Computed values

We ran DFT-r2SCAN on Cr3Si-type V₃Pt and found that its frequency of the highest phonon mode is 313 cm-1, its mean phonon frequency is 196 cm-1, its Debye temperature from the mean phonon frequency is 376 K, its widest phononic band gap is 20 cm-1, its vibrational energy at 0 K is 36.5 meV atom⁻¹ and its cV(298 K) is 0.265 kJ/(kg K). When Li₃OBr antiperovskite is calculated with DFT-r2SCAN, the frequency of the highest phonon mode is 591 cm-1, the highest zone-center longitudinal optical phonon frequency is 591 cm-1, the mean phonon frequency is 294 cm-1, the Debye temperature from the mean phonon frequency is 565 K, the widest phononic band gap is 36 cm-1 and the vibrational energy at 0 K is 54.7 meV atom⁻¹. When InPSeS₃ (P1) is calculated with r²SCAN+rVV10, the frequency of the highest phonon mode is 570 cm-1, the highest zone-center longitudinal optical phonon frequency is 569 cm-1, the mean phonon frequency is 234 cm-1, the Debye temperature from the mean phonon frequency is 448 K, the widest phononic band gap is 106 cm-1 and the vibrational energy at 0 K is 43.4 meV atom⁻¹. We ran DFT-r2SCAN on SrCaCoN₂ (C2/m) and found that its frequency of the highest phonon mode is 683 cm-1, its highest zone-center longitudinal optical phonon frequency is 682 cm-1, its mean phonon frequency is 279 cm-1, its Debye temperature from the mean phonon frequency is 536 K, its widest phononic band gap is 114 cm-1 and its vibrational energy at 0 K is 51.9 meV atom⁻¹. When Rb₂MnO₄ (Pnma) is calculated with r²SCAN+U (remark: may be too low, without LO-TO splitting), the frequency of the highest phonon mode is 948 cm-1. When GdScS₃ (Pnma) is calculated with DFT-r2SCAN, the frequency of the highest phonon mode is 381 cm-1, the highest zone-center longitudinal optical phonon frequency is 380 cm-1, the mean phonon frequency is 201 cm-1, the Debye temperature from the mean phonon frequency is 387 K, the widest phononic band gap is 0 cm-1 and the vibrational energy at 0 K is 37.5 meV atom⁻¹. We ran DFT-r2SCAN on Ba₃Pt₂ZrO₉ (P6₃/mmc) and found that its frequency of the highest phonon mode is 810 cm-1, its mean phonon frequency is 308 cm-1, its Debye temperature from the mean phonon frequency is 591 K, its widest phononic band gap is 58 cm-1, its vibrational energy at 0 K is 57.3 meV atom⁻¹ and its cV(298 K) is 0.291 kJ/(kg K). We ran DFT-r2SCAN on PbSb2O6-type CaSb₂O₆ (P3̄1m) and found that its frequency of the highest phonon mode is 707 cm-1, its highest zone-center longitudinal optical phonon frequency is 707 cm-1, its mean phonon frequency is 390 cm-1, its Debye temperature from the mean phonon frequency is 748 K, its widest phononic band gap is 82 cm-1 and its vibrational energy at 0 K is 72.5 meV atom⁻¹. We ran r²SCAN+U on BaCaFe₄O₇ (Cc) and found that its frequency of the highest phonon mode is 680 cm-1, its highest zone-center longitudinal optical phonon frequency is 678 cm-1, its mean phonon frequency is 305 cm-1, its Debye temperature from the mean phonon frequency is 586 K, its widest phononic band gap is 10 cm-1 and its vibrational energy at 0 K is 56.8 meV atom⁻¹. When gamma′-Fe₃PtN is calculated with DFT-r2SCAN, the frequency of the highest phonon mode is 673 cm-1, the mean phonon frequency is 246 cm-1, the Debye temperature from the mean phonon frequency is 472 K, the widest phononic band gap is 108 cm-1, the vibrational energy at 0 K is 45.7 meV atom⁻¹ and the cV(298 K) is 0.285 kJ/(kg K). When Hg₂Zn₂OF₆ (Fd3̄m) is calculated with DFT-r2SCAN, the frequency of the highest phonon mode is 526 cm-1, the mean phonon frequency is 232 cm-1, the Debye temperature from the mean phonon frequency is 445 K, the widest phononic band gap is 0 cm-1, the vibrational energy at 0 K is 43.1 meV atom⁻¹ and the cV(298 K) is 0.365 kJ/(kg K). When orthorhombic HoMnO₃ is calculated with r²SCAN+U, the frequency of the highest phonon mode is 669 cm-1, the highest zone-center longitudinal optical phonon frequency is 669 cm-1, the mean phonon frequency is 338 cm-1, the Debye temperature from the mean phonon frequency is 648 K, the widest phononic band gap is 0 cm-1 and the vibrational energy at 0 K is 62.8 meV atom⁻¹. When NiCu₃ (Cmmm) is calculated with DFT-r2SCAN, the frequency of the highest phonon mode is 279 cm-1, the mean phonon frequency is 186 cm-1, the Debye temperature from the mean phonon frequency is 357 K, the widest phononic band gap is 0 cm-1, the vibrational energy at 0 K is 34.6 meV atom⁻¹ and the cV(298 K) is 0.373 kJ/(kg K). When CuMg₃Sn₂S₈ (Imm2) is calculated with DFT-r2SCAN, the frequency of the highest phonon mode is 426 cm-1, the mean phonon frequency is 213 cm-1, the Debye temperature from the mean phonon frequency is 410 K, the widest phononic band gap is 9 cm-1, the vibrational energy at 0 K is 39.7 meV atom⁻¹ and the cV(298 K) is 0.501 kJ/(kg K). When NdAsO₄ (I4₁/a) is calculated with DFT-r2SCAN, the frequency of the highest phonon mode is 890 cm-1, the highest zone-center longitudinal optical phonon frequency is 890 cm-1, the mean phonon frequency is 388 cm-1, the Debye temperature from the mean phonon frequency is 744 K, the widest phononic band gap is 235 cm-1 and the vibrational energy at 0 K is 72.1 meV atom⁻¹. When TbMn₂Si₂ (I4/mmm) is calculated with DFT-r2SCAN, the frequency of the highest phonon mode is 416 cm-1, the mean phonon frequency is 220 cm-1, the Debye temperature from the mean phonon frequency is 422 K, the widest phononic band gap is 49 cm-1, the vibrational energy at 0 K is 41.0 meV atom⁻¹ and the cV(298 K) is 0.345 kJ/(kg K). We ran DFT-r2SCAN on HfFe₄Al₈ (I4/mmm) and found that its frequency of the highest phonon mode is 460 cm-1, its mean phonon frequency is 258 cm-1, its Debye temperature from the mean phonon frequency is 495 K, its widest phononic band gap is 18 cm-1, its vibrational energy at 0 K is 48.0 meV atom⁻¹ and its cV(298 K) is 0.457 kJ/(kg K). When CuMnVO₄ (Cmcm) is calculated with r²SCAN+U, the frequency of the highest phonon mode is 862 cm-1, the highest zone-center longitudinal optical phonon frequency is 860 cm-1, the mean phonon frequency is 333 cm-1, the Debye temperature from the mean phonon frequency is 638 K, the widest phononic band gap is 189 cm-1 and the vibrational energy at 0 K is 61.9 meV atom⁻¹. We ran r²SCAN+rVV10 on InGeTe3 (P-31m) and found that its frequency of the highest phonon mode is 287 cm-1, its mean phonon frequency is 115 cm-1, its Debye temperature from the mean phonon frequency is 221 K, its widest phononic band gap is 46 cm-1, its vibrational energy at 0 K is 21.4 meV atom⁻¹ and its cV(298 K) is 0.211 kJ/(kg K). When Dy₂OS₂ (Pnma) is calculated with DFT-r2SCAN, the frequency of the highest phonon mode is 539 cm-1, the highest zone-center longitudinal optical phonon frequency is 539 cm-1, the mean phonon frequency is 228 cm-1, the Debye temperature from the mean phonon frequency is 437 K, the widest phononic band gap is 43 cm-1 and the vibrational energy at 0 K is 42.4 meV atom⁻¹. When Hf₂ZrNi₄Bi₂Sb₂ (I4̄2m) is calculated with DFT-r2SCAN, the frequency of the highest phonon mode is 247 cm-1, the highest zone-center longitudinal optical phonon frequency is 247 cm-1, the mean phonon frequency is 158 cm-1, the Debye temperature from the mean phonon frequency is 302 K, the widest phononic band gap is 0 cm-1 and the vibrational energy at 0 K is 29.3 meV atom⁻¹. We ran r²SCAN+U on FeAs3O9 (Cc) and found that its frequency of the highest phonon mode is 1006 cm-1, its mean phonon frequency is 414 cm-1, its Debye temperature from the mean phonon frequency is 794 K, its widest phononic band gap is 238 cm-1, its vibrational energy at 0 K is 77.0 meV atom⁻¹ and its cV(298 K) is 0.546 kJ/(kg K). We ran r²SCAN+rVV10 on Ag2GeTe2S (Cmc21) (remark: may be too low, without LO-TO splitting) and found that its frequency of the highest phonon mode is 330 cm-1. When Zn₄SeS₃ (R3m) is calculated with DFT-r2SCAN, the frequency of the highest phonon mode is 338 cm-1, the highest zone-center longitudinal optical phonon frequency is 338 cm-1, the mean phonon frequency is 198 cm-1, the Debye temperature from the mean phonon frequency is 380 K, the widest phononic band gap is 21 cm-1 and the vibrational energy at 0 K is 36.8 meV atom⁻¹.